monoclinic ordered Zn<sub>0.75</sub>Cd<sub>0.25</sub>Se<sub>0.25</sub>S<sub>0.5</sub>Te<sub>0.25</sub> [Cm, No. 8] was studied in HSE06, where its formation energy per atom equals -0.79 eV per atom.
cubic YScZnAg [F-43m, No. 216] was studied in vdW-DF3-opt1, where its formation energy per atom equals -0.35 eV per atom.
trigonal SrPtTeO<sub>6</sub> [P312, No. 149] was studied in LDA, where its formation energy per atom equals -1.80 eV per atom.
Within SevenNet-0 (machine-learned potential), tetragonal Ca<sub>2</sub>AlN<sub>4</sub> [I4/mmm, No. 139] is found to have a formation energy per atom of 0.04 eV per atom.
trigonal CoNi<sub>3</sub>Pd<sub>2</sub> [P3m1, No. 156] was studied in HSE06, where its formation energy per atom equals -0.10 eV per atom.
Within PET-MAD-S 1.6 (machine-learned potential), Ru4RhAg [P-6m2] is found to have a formation energy per atom of 0.14 eV per atom.
cubic Hf<sub>3</sub>N<sub>4</sub> was studied in LDA, where its formation energy per atom equals -2.06 eV per atom.
BSF [P3m1] was studied in SOGGA (remark: doubtful: it includes the strain energy of another functional's geometry), where its formation energy per atom equals -1.49 eV per atom.
tetragonal ordered W<sub>0.5</sub>Mo<sub>1.5</sub>Nb [P4/mmm, No. 123] was studied in r²SCAN, where its formation energy per atom equals -0.11 eV per atom.
Ta3TiRh2 [P4mm] was studied in r2SCAN+SOC, where its formation energy per atom equals -0.39 eV per atom.
tetragonal TiCu<sub>2</sub>Pt [P4mm, No. 99] was studied in LDA (remark: doubtful: it includes the strain energy of another functional's geometry), where its formation energy per atom equals -0.31 eV per atom.
Within HSE06, rhombohedral ZnScS<sub>2</sub> [R-3m, No. 166] is found to have a formation energy per atom of -1.27 eV per atom.